Compound  Functional  Remark  Maximum Si–Cl bond distance in the adsorbate [Å]
SiCl3OC(CH3)(CHC(CH3)(O)) adsorbed on Si-terminated CoSi2(111)  rev-vdW-DF2  a lower, chelated state may have been missed  2.05